With PBEsol, we obtain for SrSnS3 (010) in Pnma, No. 62 (7.7 Å film) a mean nearest-neighbor separation of 2.515 Å, a film thickness t from the outermost nuclear positions of 6.988 Å and a shortest nearest-neighbor distance of 2.329 Å.
With PBEsol, we obtain for Sc3InAlN5 (110) in I4mm, No. 107 (6.7 Å film) a mean nearest-neighbor separation of 2.112 Å, a film thickness t from the outermost nuclear positions of 4.670 Å and a shortest nearest-neighbor distance of 1.930 Å.
With PBE, we obtain for the (110) surface plane of niobium nitride (NbN) in I41md, No. 109 (6.2 Å film) a mean nearest-neighbor separation of 2.135 Å, a film thickness t from the outermost nuclear positions of 5.004 Å and a shortest nearest-neighbor distance of 2.111 Å.
With r²SCAN, we obtain for scheelite-type NaO4I (001) (5.7 Å film) a mean nearest-neighbor separation of 1.881 Å, a film thickness t from the outermost nuclear positions of 4.951 Å and a shortest nearest-neighbor distance of 1.768 Å.
Calculations on the (11-20) surface of ZrMoN2 in P-6m2 (8.9 Å film) with PBEsol yield a mean nearest-neighbor separation of 2.099 Å, a film thickness t from the outermost nuclear positions of 7.583 Å and a shortest nearest-neighbor distance of 2.020 Å.
Calculations on a two-dimensional crystal of 6H-cadmium iodide in P-3m1, No. 164 (1 layer) with PBE+D3(BJ) yield a mean nearest-neighbor separation of 3.003 Å, a vertical distance between the top and bottom atoms of 3.477 Å and a cell parameter a of 4.241 Å.
Calculations on the (110) surface of MnZn in Pm-3m (6.2 Å film) with PBEsol yield a mean nearest-neighbor separation of 2.544 Å, a film thickness t from the outermost nuclear positions of 4.339 Å and a shortest nearest-neighbor distance of 2.541 Å.
Calculations on the (100) surface plane of gallium phosphate (GaPO4) in I-4, No. 82 (4.9 Å film) with PBEsol yield a mean nearest-neighbor separation of 1.582 Å, a film thickness t from the outermost nuclear positions of 4.327 Å and a shortest nearest-neighbor distance of 1.464 Å.
Calculations on rhombohedral perovskite lanthanum cobaltite (11-20) (10.8 Å film) with PBEsol yield a mean nearest-neighbor separation of 1.973 Å, a film thickness t from the outermost nuclear positions of 10.09 Å and a shortest nearest-neighbor distance of 1.811 Å.
With PBEsol, we obtain for BeZn3S3Se (11-20) in R3m, No. 160 (5.6 Å film) a mean nearest-neighbor separation of 2.202 Å, a film thickness t from the outermost nuclear positions of 4.418 Å and a shortest nearest-neighbor distance of 2.015 Å.
Calculations on a (110) slab of mercury telluride (HgTe) (about 12 Å thick, with Se for the outermost Te) with PBEsol yield a mean nearest-neighbor separation of 2.709 Å, a vertical distance between the top and bottom atoms of 9.156 Å and a shortest interatomic distance between a substituted site and the remainder of the film of 2.635 Å.
With PBEsol, we obtain for a (001) film of TiO2 (about 9 Å thick, with Se for the outermost O) a mean nearest-neighbor separation of 1.913 Å, a vertical distance between the top and bottom atoms of 9.596 Å and a shortest interatomic distance between a substituted site and the remainder of the film of 2.398 Å.